Computed values

Task: estimate the PBEsol result for CsAg2Cl2I in P21/m.
Answer: static permittivity 7.5

Q: What does HSE06 give for Tl₃AsSe₃ (thallium arsenic selenide) in R3m, rhombohedral (at 1 GPa)?
A: The change in volume is -5.632 %.